formula; space group; case; theory; remark; result
hexagonal Re; P6₃/mmc; freestanding 0.74-nm-diameter nanowire oriented along the [0001] direction, 13 atoms per repeat; PBEsol on rescaled r2SCAN geometries; -; Fermi-level DOS per atom 1.03 states/(eV atom)
orthorhombic Ru₂Si; Pnma; self-supporting film (orientation (010), thickness 0.8 nm), 4 atomic layers; PBEsol on rescaled r2SCAN geometries; -; Fermi-level DOS per atom 0.548 states/(eV atom)
Ta2N; P-3m1; free-standing 0.62 nm diameter [10-10] nanowire, 12 atoms per repeat, as Ta8N4; PBEsol on rescaled r2SCAN geometries; another spin state competes; Fermi-level DOS per atom 1.39 states/(eV atom)
Ta2Si; I4/mcm; free-standing 0.98 nm diameter [001] nanowire, 24 atoms per repeat, as Ta16Si8; RPBE on rescaled r2SCAN geometries; "partly reconstructed from the ideal cut; functionals differ widely on its moments"; Fermi-level DOS per atom 0.685 states/(eV atom)
Os; P63/mmc; free-standing 0.65 nm thick (0001) film, 3 atomic layers, with 7.7 O atoms/nm² adsorbed in an ordered layer on the top face; PBEsol on rescaled r2SCAN geometries; -; DOS(EF) normalised by the number of atoms in the conductor 0.835 states/(eV atom)
cubic Mo; Im-3m; bromine atoms randomly occupying molybdenum lattice sites, 6.0 per 100 lattice sites; PBEsol; -; Fermi-level DOS per atom 0.64 states/(eV atom)
cubic W; Im-3m; hafnium atoms randomly occupying tungsten lattice sites, 12.0 per 100 lattice sites; PBEsol; -; Fermi-level DOS per atom 0.39 states/(eV atom)
amorphous Ru₄₈W₁₂C₄₀ (a-Ru₄₈W₁₂C₄₀); -; melt-quenched; PBEsol; "some light atoms bonded to each other; a learned potential made the glass"; g(EF) 0.58 states/(eV atom)
tetragonal TaAs; I4₁md; freestanding 1.86-nm-diameter nanowire oriented along the [100] direction, 54 atoms per repeat, as Ta27As27; r2SCAN; "partly reconstructed from the ideal cut; magnetic here, unlike the bulk, perhaps spuriously"; Fermi-level DOS per atom 0.356 states/(eV atom)
cubic ZrN; Fm-3m; self-supporting film (orientation (100), thickness 2.29 nm), 10 atomic layers; r2SCAN; -; Fermi-level DOS per atom 0.327 states/(eV atom)
tetragonal TaP; I4₁md; self-supporting film (orientation (001), thickness 0.57 nm), 4 atomic layers, unlike faces with the top one Ta-terminated, with 9 O atoms/nm² adsorbed in an ordered layer on the top face; PBEsol on rescaled r2SCAN geometries; -; DOS(EF) normalised by the number of atoms in the conductor 0.318 states/(eV atom)
TiSi2; Fddd; randomly placed Pd atoms on Ti sites, 11.9 per 100 lattice sites, or 36% of the Ti sites; PBEsol; -; Fermi-level DOS per atom 0.36 states/(eV atom)
cubic Al; Fm-3m; tungsten atoms randomly occupying aluminum lattice sites, 2.9 per 100 lattice sites; PBEsol; -; Fermi-level DOS per atom 0.40 states/(eV atom)
trigonal Cu₂Al₃; P-3m1; self-supporting film (orientation (10-10), thickness 1.14 nm), 10 atomic layers, both faces Al-terminated; PBEsol on rescaled r2SCAN geometries; -; Fermi-level DOS per atom 0.307 states/(eV atom)
cubic NiAl; Pm-3m; rhodium atoms randomly occupying nickel lattice sites, 2.8 per 100 lattice sites, or 6% of the Ni sites; LDA on PBEsol geometries; -; Fermi-level DOS per atom 0.41 states/(eV atom)
NiSi2; Fm-3m; randomly placed F atoms on Si sites, 2.9 per 100 lattice sites, or 4% of the Si sites; PBEsol; "many defects may have changed form on relaxing; not fully relaxed"; Fermi-level DOS per atom 0.28 states/(eV atom)
cubic HfN; Fm-3m; self-supporting film (orientation (100), thickness 1.13 nm), 5 atomic layers; RPBE on rescaled r2SCAN geometries; -; Fermi-level DOS per atom 0.319 states/(eV atom)
hexagonal Ru; P6₃/mmc; self-supporting film (orientation (10-10), thickness 1.17 nm), 10 atomic layers, both faces Ru-terminated and cut 0.78 Å above the next layer, with 8.7 F atoms/nm² adsorbed in an ordered layer on the top face; r2SCAN; "magnetic here, unlike the bulk, perhaps spuriously; functionals differ widely on its moments"; DOS(EF) normalised by the number of atoms in the conductor 0.931 states/(eV atom)
cubic Mo₃Al; Pm-3n; freestanding 0.56-nm-diameter nanowire oriented along the [100] direction, 8 atoms per repeat, as Al2Mo6; PBEsol + non-self-consistent spin-orbit coupling on rescaled r2SCAN geometries; -; Fermi-level DOS per atom 0.697 states/(eV atom)
cubic TaN; Fm-3m; freestanding 0.78-nm-diameter nanowire oriented along the [110] direction, 14 atoms per repeat, as Ta7N7; r2SCAN; magnetic here, unlike the bulk, perhaps spuriously; Fermi-level DOS per atom 0.187 states/(eV atom)
Nb3Al; Pm-3n; free-standing 0.72 nm thick (100) film, 5 atomic layers, both faces Al/Nb-terminated; r2SCAN; "magnetic here, unlike the bulk, perhaps spuriously; functionals differ widely on its moments"; Fermi-level DOS per atom 0.872 states/(eV atom)
tetragonal NbP; I4₁md; self-supporting film (orientation (112), thickness 1.09 nm), 10 atomic layers, unlike faces with the top one Nb-terminated, with 3.4 O atoms/nm² adsorbed in an ordered layer on the top face; r2SCAN; -; DOS(EF) normalised by the number of atoms in the conductor 0.430 states/(eV atom)
amorphous Ni54Al36C10; -; melt-quenched; r2SCAN on PBEsol geometries; "some light atoms bonded to each other; not fully relaxed; a learned potential made the glass"; g(EF) 0.39 states/(eV atom)
cubic OsSi; Pm-3m; freestanding 0.79-nm-diameter nanowire oriented along the [110] direction, 16 atoms per repeat, as Os8Si8; PBEsol on rescaled r2SCAN geometries; -; Fermi-level DOS per atom 0.900 states/(eV atom)